Computed values

Crystal, Symmetry, Functional, Average distance from the Ga site to the atoms in its nearest-neighbour shell [Å]
LuScGa4S8, C2/m, PBEsol, 2.453